Calculated properties

harmonic transition-state theory on r2SCAN+rVV10//rev-vdW-DF2 gives the reaction Ir(CH2CHCHCH2)(Cp)* → Ir(cyclo[CCHCHCHCH])(CH2CHCHCH2)* + H* on Ir(211) (remark: the same calculation in rev-vdW-DF2 missed its lab check on barriers) a decadic logarithm of the forward rate coefficient in s⁻¹ at 200 °C of 11.3, a decadic logarithm of the forward rate coefficient in s⁻¹ at 300 °C of 11.6 and a decadic logarithm of the forward rate coefficient in s⁻¹ at 400 °C of 11.9. harmonic transition-state theory on r2SCAN+rVV10//rev-vdW-DF2 predicts that the reaction hfac* → CHC(CF3)O* + CF3CO* on Rh(100) (hfac: hexafluoroacetylacetonate) (remark: the same calculation in rev-vdW-DF2 missed its lab check on barriers) has a decadic logarithm of the forward rate coefficient in s⁻¹ at 200 °C of 7.3, a decadic logarithm of the forward rate coefficient in s⁻¹ at 300 °C of 8.4, a decadic logarithm of the forward rate coefficient in s⁻¹ at 400 °C of 9.1 and a log10(k_rev/s⁻¹) at 300 °C, per site at unit coverages of 2.1.